Simulation summary

DFT-r2SCAN predicts that Sn substituting for Hg (10-fold site) in Ba3Hg10In in C2/m (1 in 20) has a substitutional energy of 0.0 eV.

DFT-PBEsol predicts that Pt at the Ni position (PtNi) in intermetallic ZrFeNi4 in No. 216 (1 in 16) has a substitutional energy of -0.4 eV.

PET-MAD-S 1.6 (machine-learned potential) gives Tl at the Al position (TlAl) in calcium nickel aluminum silicide (Ca2Ni3AlSi4) in No. 115 (1 in 4) a substitutional energy of 1.9 eV.

r²SCAN+SOC gives Cd at the Ga position (CdGa) in intermetallic Sc5Ru4Ga in No. 123 (1 in 4) (remark: doubtful: it includes the strain energy of another functional's geometry) a substitutional energy of 0.7 eV.

DFT-PBEsol gives W at the Nb position (WNb) in titanium niobium germanide (TiNbGe) in No. 139 (1 in 10) a substitutional energy of 0.5 eV.

TM gives Mn at the Co position (MnCo) in scandium cobalt titanium silicide (ScCoTiSi2) in No. 12 (1 in 6) (remark: doubtful: it includes the strain energy of another functional's geometry) a substitutional energy of 0.7 eV.

DFT-HSE06 gives Sr at the Mg position (SrMg) in post-perovskite GeMgO3 in No. 63 (1 in 6) a substitutional energy of 0.9 eV.

DFT-PBEsol predicts that Fe substituting for Ni (next to 3 Ge and 3 Si) in Pt4Ni4Ge5Si3 in Cm (1 in 8) has a substitutional energy of 0.0 eV.

DFT-HSE06 predicts that Mg substituting for Na in NaInGe in F-43m (1 in 8) (remark: doubtful: it includes the strain energy of another functional's geometry) has a substitutional energy of 0.4 eV.

DFT (LDA) gives Se at the As position (SeAs) in Al3AsBP3 in No. 25 (1 in 4) (remark: doubtful: it includes the strain energy of another functional's geometry) a substitutional energy of -0.1 eV.

PET-OMat-S (machine-learned potential) gives Zn substituting for Pd (next to 7 Ge and 1 Pd) in Pd3Ge4 in R-3m (1 in 12) a substitutional energy of 1.1 eV.

WC predicts that Lu substituting for Sc in ScNi2Cu4 in I4/mmm (1 in 4) (remark: doubtful: it includes the strain energy of another functional's geometry) has a substitutional energy of -0.3 eV.

DFT-PBEsol gives Pb at the In position (PbIn) in intermetallic Y6PtIn2 in No. 189 (1 in 6) a substitutional energy of -0.3 eV.

OFR2 predicts that Al at the Cu position (AlCu) in intermetallic Pt7Cu in No. 225 (1 in 4) (remark: doubtful: it includes the strain energy of another functional's geometry) has a substitutional energy of -2.4 eV.

BEEF-vdW predicts that Ni at the Zn position (NiZn) (site 1 of 3) in ordered Mg1.5Zn1.5La in No. 160 (1 in 12) (remark: doubtful: it includes the strain energy of another functional's geometry) has a substitutional energy of 0.2 eV.

DFT-HSE06 gives Cu at the Ag position (CuAg) in silver gallium selenide (AgGa2Se4) in No. 111 (1 in 4) (remark: doubtful: it includes the strain energy of another functional's geometry) a substitutional energy of -0.2 eV.

DFT-PBEsol predicts that Ge at the P position (GeP) (site 3 of 4) in Al3As3In4P4 in No. 8 (1 in 12) has a substitutional energy of 1.6 eV.

DFT-r2SCAN gives Lu at the Sn position (LuSn) in kesterite-type Cu2Se4SnZn (1 in 4) a substitutional energy of -2.8 eV.

DFT-HSE06 gives Br substituting for O (site 1 of 2) in Mg2SiO4 in P-3m1 (1 in 24) (remark: doubtful: it includes the strain energy of another functional's geometry) a substitutional energy of 10.4 eV.

DFT-r2SCAN predicts that Re substituting for Ti in TiO2-II in Pbcn (1 in 8) has a substitutional energy of 5.7 eV.

DFT-r2SCAN predicts that F at the O position (FO) (4-fold site) in MoN2Na4O2 in No. 2 (1 in 8) has a substitutional energy of 0.3 eV.

DFT-HSE06 predicts that Na at the Ag position (NaAg) in chalcopyrite AgAlSe2 (1 in 10) has a substitutional energy of -1.6 eV.

optB88-vdW gives Si at the Ge position (SiGe) in titanium ruthenium germanide (TiRuGe) in No. 62 (1 in 8) (remark: doubtful: it includes the strain energy of another functional's geometry) a substitutional energy of -0.8 eV.

DFT-HSE06 gives S at the O position (SO) in ClIOPb2 in No. 12 (1 in 6) (remark: doubtful: it includes the strain energy of another functional's geometry) a substitutional energy of 1.3 eV.